| compound | theory | activation barrier from the separately adsorbed reactants [eV] |
|---|---|---|
| the reaction Ti(N(CH3)2)2Cl2* + Al(CH3)2* → Ti(N(CH3)2)2Cl* + Al(CH3)2Cl* on Al-terminated γ-TiAl(110) | RPBE//rev-vdW-DF2 | 0.71 |